First-principles data

Xe (xenon) (space group P6₃/mmc, hexagonal), at 8 GPa by PET-OMAD-S+D3(BJ) (machine-learned potential) -> average volume per atom 34 Å³/atom
Mo₂CrC₂ (space group R3̄m, rhombohedral) by DFT-HSE06 -> average volume per atom 11 Å³/atom
MgB₂SiN₄ (space group I4̄2m, tetragonal) by DFT-r2SCAN -> average volume per atom 8 Å³/atom
Au₃V (space group I4/mmm, tetragonal) by MACE-MPA-0 (machine-learned potential) (remark: not the ground state) -> average volume per atom 17 Å³/atom
CsLiTeSe (space group P3m1) by DFT-HSE06 -> average volume per atom 37 Å³/atom
HgIr₇ (space group Fm3̄m, cubic) by vdW-DF-cx -> average volume per atom 15 Å³/atom
Ga₄Co₅Fe (space group P4/mmm, tetragonal), (100)-plane biaxial strain: +1.6% by DFT-PBEsol -> average volume per atom 12 Å³/atom
InGaAl5P7 (space group R3m), -1% biaxial strain in the (0001) plane by DFT-HSE06 -> average volume per atom 21 Å³/atom